Calculated properties

ordered GaAs0.5Sb0.5 in Pmc21, No. 26 by DFT-PBE → Debye temperature ΘD from the average sound velocity 275.4 K
ordered MoAs0.5P0.5 in Pmn21, No. 31 by DFT-PBE → Debye temperature ΘD from the average sound velocity 464.6 K
ZnCdV2O7 in C2 by SevenNet-0 (machine-learned potential) → Debye temperature ΘD from the average sound velocity 261.2 K
Ca3GaAl2Sb in Imm2 by DFT-PBE → Debye temperature ΘD from the average sound velocity 318.3 K
K6InAs3 in P21/m, No. 11 by PET-OMat-S (machine-learned potential) → Debye temperature ΘD from the average sound velocity 129.4 K
Hg8SSeTe6 in Pmm2, No. 25 by MACE-MPA-0+D3(BJ) (machine-learned potential) → Debye temperature ΘD from the average sound velocity 128.7 K
RbLi2Au3 in P-3m1, No. 164 by PET-MAD-S 1.6 (machine-learned potential) → Debye temperature ΘD from the average sound velocity 148.3 K
SnGeSiN4 in P21/m, No. 11 by PET-OMat-S (machine-learned potential) → Debye temperature ΘD from the average sound velocity 531.9 K
Sr2Pd4BiAsP2 in Amm2, No. 38 by SevenNet-0 (machine-learned potential) → Debye temperature ΘD from the average sound velocity 178.6 K
Au3AsS3 in R3c, No. 161 by DFT-PBEsol → Debye temperature ΘD from the average sound velocity 139.5 K
SiGe3 in P-4m2 by PET-OMat-S (machine-learned potential) → Debye temperature ΘD from the average sound velocity 380.4 K
W2TiVO8 in Cmmm, No. 65 by DFT-PBE (remark: doubtful) → Debye temperature ΘD from the average sound velocity 591.1 K
NbMoCN in P3m1, No. 156 by DFT-PBE → Debye temperature ΘD from the average sound velocity 728.7 K
ordered Cd0.5Hg0.5Se in P-4m2, No. 115 by PET-OMat-S (machine-learned potential) → Debye temperature ΘD from the average sound velocity 161.3 K
In4P2AsSb in Cm by PET-OMat-S (machine-learned potential) → Debye temperature ΘD from the average sound velocity 239.2 K
zinc-blende Si0.5Ge0.5 by DFT-PBEsol → Debye temperature ΘD from the average sound velocity 450.3 K
GaAl4AsSb4 in P1 by PET-OMat-S+D3(BJ) (machine-learned potential) → Debye temperature ΘD from the average sound velocity 288.2 K
V2Fe2BiSb in P-4m2, No. 115 by DFT-r2SCAN → Debye temperature ΘD from the average sound velocity 306.9 K
PdPt3Hg2Te6 in P-3m1, No. 164 by PET-OMat-S (machine-learned potential) → Debye temperature ΘD from the average sound velocity 157.6 K
NbWC in P3m1, No. 156 by DFT-PBEsol → Debye temperature ΘD from the average sound velocity 507.5 K
HfGeSi4N8 in Pm, No. 6 by GFN1-xTB (tight binding) → Debye temperature ΘD from the average sound velocity 434.4 K
ordered In0.5Ga0.5N in Cm, No. 8 by DFT-PBE → Debye temperature ΘD from the average sound velocity 464.4 K
NaAgTiWO6 in R3, No. 146 by CHGNet 0.3.0 (machine-learned potential) → Debye temperature ΘD from the average sound velocity 345.2 K
Mn3ZnF8 in P2/m, No. 10 by SevenNet-0 (machine-learned potential) → Debye temperature ΘD from the average sound velocity 366.8 K